First-principles data

[ωB97X-D3(BJ)] the reactant complex of the gas-phase ligand exchange NbH3Cp2 + Al(CH3)3 → NbH2(CH3)Cp2 + AlH(CH3)2, singlet: r(Al–H) for the bond made in the reaction = 1.80 Å, aluminum-hydrogen bond order from Mayer analysis for the bond that the reaction forms = 0.23
[rev-vdW-DF2] splitting of Rh(CO)₄* into Rh(CO)₃* and CO* on the (111) face of rhodium with preadsorbed oxygen at 4.0 × 10¹⁴ cm⁻², slab cell with a surface area of 1.01 nm² (remark: this method missed its lab check on clean surfaces' barriers; the layer rearranges into a higher form than its reference, and a lower one may exist; the search may have missed a lower arrangement of the layer): reverse activation barrier from the separately adsorbed products = 0.61 eV
[r²SCAN] [11̄0]-axis Σ3 (552)/(112) asymmetric tilt CSL boundary in Mo (bcc): largest interstitial void radius, measured to the nearest nucleus = 2.13 Å
[HSE06 on r²SCAN geometries] amorphous In-Ga oxide (In:Ga = 1:1), O atom (neighbours Ga at 1.87 Å (which has 4 O), Ga at 1.92 Å (4 O), In at 2.32 Å (6 O); 1.72 Å from the defect) at an O vacancy (charge +1; the missing O was bonded to 3 Ga; nearest metals Ga at 1.8 Å, Ga at 2.0 Å, Ga at 2.5 Å, In at 3.4 Å and Ga at 3.9 Å) (remark: a learned potential made the glass; it may ionize in a larger cell; this form is never the stable one in HSE06): site-projected s spin magnetisation (PAW sphere) = 0.011 electrons, l = 1 projected spin population in the atom's PAW augmentation sphere = 0.038 electrons
[r²SCAN] an extra Li atom in amorphous Si3N4, charge +1, Fermi level at mid-gap, mean over cells' lowest sites (remark: not checked against measurements; a learned potential made the glass; the guest binds to a flaw of the glass in some cells; the glass settled further in some cells): solution energy relative to bulk Li = -1.43 eV, solution energy referenced to the isolated Li atom = -3.01 eV
[r²SCAN+rVV10] amorphous SiO2 with 4.1 OH per nm², band of the symmetric Si-Cl stretch of Cl bonded to Si (mixed with the skeletal bend at SiH bonded to two Cl and O; one mode per cell) at the reacting site before the step O-SiHCl2* + H2O → O-SiHCl(OH)* + HCl (earlier: SiHCl3 binds at O-H and loses Cl as HCl), 1.5 nm² cell (remark: one small patch, and a learned potential made the glass): mean bond length ⟨r⟩ of the stretching bonds = 2.051 Å, interatomic force constant along the bond axis, from the Cartesian Hessian = 14.2 eV/Å²
[ωB97M(2)//PBE0-D3(BJ)] gas-phase reaction Sb(iBu)Cl2 → SbCl2 + iBu: DH_298 (bond dissociation enthalpy) = 248.7 kJ mol⁻¹
[ωB97M-V//ωB97X-D3(BJ)] gaseous HfF2Cl, name: chlorodifluorohafnium: cation relaxation energy (E_relaxed − E_neutral geometry) = -0.29 eV, ΔE for anion relaxation from the neutral equilibrium structure = -0.02 eV
[r²SCAN] monoclinic Ga₂O₃, Fe replacing Ga, at the Ga site with 6 O neighbors (average distance 2.00 Å), spin moment 5 μB in the 0 charge state and 4 μB in the -1 charge state (remark: one charge would lose its carrier to a band; the host also self-traps holes; this level is far from its measurements; such energies were too low in their lab check): vertical emission energy for radiative capture of a hole by the defect in charge state -1 = 2.40 eV
[dielectric-dependent range-separated hybrid r²SCAN] Se adatom on a freestanding 1T-phase PtSe₂ monolayer (remark: depends on the cell's size; a charge is only barely stable; such values missed their lab check): acceptor level (0/1-) above Ev = 2.42 eV, acceptor level (0/1-) below Ec = 0.06 eV, ε(0/-1) − E_vac = -4.03 eV
[r²SCAN] diamond cubic Si (Fd-3m), interstitial H, net spin 1 μB at charge 0 and 0 μB at charge -1, in a metastable form at charge 0 (remark: one charge is never the lowest (negative U); such values missed their lab check): Franck–Condon shift dFC in charge state 0, from the geometry of charge state -1 = 0.12 eV, SHR in charge state 0, from the geometry of charge state -1 = 4.6, effective phonon energy ħΩ in charge state 0, along the 0/-1 configuration coordinate = 26 meV, Franck–Condon shift dFC in charge state -1, from the geometry of charge state 0 = 0.13 eV, SHR in charge state -1, from the geometry of charge state 0 = 5.1, effective phonon energy ħΩ in charge state -1, along the 0/-1 configuration coordinate = 26 meV
[r²SCAN+rVV10] polar orthorhombic (Pca21) Hf0.5Zr0.5O2 with Al on 18.8% of the cation sites and compensating vacancies on 4.69% of the O sites, stress-free, one quasi-random Hf13Zr13Al6O61 cell (remark: not checked against measurements): Hill-averaged bulk modulus = 180 GPa, Hill average of the shear modulus, μH = 90 GPa
[r²SCAN+rVV10//rev-vdW-DF2] atomic P adsorbed on Al-terminated θ-CuAl2(001) (remark: the same calculation in rev-vdW-DF2 missed its lab check): formation energy relative to PH₃(g) and H₂(g) = -1.51 eV
[rev-vdW-DF2//r²SCAN+rVV10] clean W(110), reaction Hf(NMe2)4 → C8H23HfN4* + H* (by C-H scission; Hf(NMe2)4 = tetrakis(dimethylamido)hafnium) at a full inhibitor layer of p-toluidine (bound by toluidine → C7H8N* + ½ H2; 2.0 per nm²), in-plane cell area 1.48 nm² (remark: not checked against measurements; the inhibitors move aside, over an unknown barrier): E(adsorbed products) − E(separated reactants) = 0.47 eV
[r²SCAN-D4/SMD//B3LYP-D4] the aqueous cleavage of the Si-O bond of Si(OSiH3)2(OH)-OSiH3 (a cluster model of SiO2) by HF, 3 further explicit waters, etchant at 1 mol/L, associative path (remark: this method missed its lab check): ΔGRC relative to isolated reactants (T = 25 °C) = 20.6 kJ mol⁻¹, ΔG_TS1 vs. isolated reactants (Si–F bond making plus 2 H transfers, T = 25 °C) = 52.1 kJ mol⁻¹, Gibbs free energy of the first intermediate (adduct) relative to the separated reactants at 25 °C = 42.0 kJ mol⁻¹, G(INT2, adduct) − G(separated reactants) at 25 °C = 42.7 kJ mol⁻¹, ΔGPC relative to isolated reactants (T = 25 °C) = 15.4 kJ mol⁻¹
[RPBE on r²SCAN+rVV10 geometries] Sn/1H-WS₂ free-standing monolayer with one S2 double vacancy, both S atoms of a column removed (one Sn atom) (remark: not checked against measurements): energy barrier for passing through the monolayer from the landing site = 4.94 eV